crystal, space group, case, theory, remark, result
NbSnS2Se2, "Cm, No. 8", -, PBE+D3(BJ), -, mean density of states in a window of roughly ±0.2 eV centred on E_F 0.398 states/eV per atom
IrSi, -, "(100) film, about 8 Å thick", GGA-PBE, -, mean density of states in a window of roughly ±0.2 eV centred on E_F 0.645 states/eV per atom
GeSe2, P-3m1, "sheet, 4 layers", LDA, -, mean density of states in a window of roughly ±0.2 eV centred on E_F 0.316 states/eV per atom
(11-20) HfMoC surface, "P3m1, No. 156", t_film = 7.8 Å, GGA-PBE, -, mean density of states in a window of roughly ±0.2 eV centred on E_F 0.780 states/eV per atom
(110) HfTiN2 surface, "P4/mmm, No. 123", t_film = 8.7 Å, LDA, -, mean density of states in a window of roughly ±0.2 eV centred on E_F 0.448 states/eV per atom
NaLiTi2O4, C2/m, -, GGA-PBEsol, -, mean density of states in a window of roughly ±0.2 eV centred on E_F 0.441 states/eV per atom
(110) CsCl-type YAu surface, -, t_film = 12.7 Å, GGA-PBE, -, mean density of states in a window of roughly ±0.2 eV centred on E_F 0.731 states/eV per atom
(001) face-centered cubic Ru surface, -, t_film = 3.8 Å, GGA-PBE, -, mean density of states in a window of roughly ±0.2 eV centred on E_F 1.898 states/eV per atom
CSi4, "C2/m, No. 12", -, LDA, doubtful, mean density of states in a window of roughly ±0.2 eV centred on E_F 0.284 states/eV per atom
(11-20) CoPdNi surface, "P3m1, No. 156", t_film = 6.5 Å, GGA-PBEsol, -, mean density of states in a window of roughly ±0.2 eV centred on E_F 1.205 states/eV per atom; DOS spin polarization near E_F -66.96 %; max. atomic spin moment m_s 1.971 Bohr magnetons
(010) WMoGeSi3 surface, "Amm2, No. 38", t_film = 4.6 Å, r²SCAN, -, mean density of states in a window of roughly ±0.2 eV centred on E_F 0.538 states/eV per atom
Ni2ZnCu, "Fm-3m, No. 225", -, GGA-PBEsol, doubtful, mean density of states in a window of roughly ±0.2 eV centred on E_F 0.277 states/eV per atom
WSiC2, R3m, -, r²SCAN, -, mean density of states in a window of roughly ±0.2 eV centred on E_F 0.386 states/eV per atom; mean magnitude of the group velocity on the Fermi surface 3.411 10⁵ m/s
Ti3Sn, Cmcm, "(001) surface, 9.4 Å film", PW91, -, mean density of states in a window of roughly ±0.2 eV centred on E_F 1.368 states/eV per atom
(101) γ-ZrH surface, -, t_film = 8.2 Å, GGA-PBE, -, mean density of states in a window of roughly ±0.2 eV centred on E_F 0.868 states/eV per atom
(0001) FeRu3 surface, "P63/mmc, No. 194", t_film = 4.2 Å, LDA, doubtful, mean density of states in a window of roughly ±0.2 eV centred on E_F 1.554 states/eV per atom